First-principles data

Task: estimate the PET-OMAD-S (machine-learned potential) result for hexagonal LiZn3 [P63/mmc] (remark: doubtful: the cell and its end members may not have kept one structure).
Answer: enthalpy of mixing ΔH_mix with respect to pure P63/mmc lithium and P63/mmc zinc -168.4 meV/atom

Task: estimate the PW91 result for orthorhombic LiZn [Pmma] (remark: doubtful: it includes the strain energy of another functional's geometry).
Answer: enthalpy of mixing ΔH_mix with respect to pure P63/mmc lithium and P63/mmc zinc -200.6 meV/atom

Task: estimate the DFT (PBEsol) result for hexagonal Li7Zn [P-6m2] (remark: doubtful).
Answer: enthalpy of mixing ΔH_mix with respect to pure P63/mmc lithium and P63/mmc zinc -22.41 meV/atom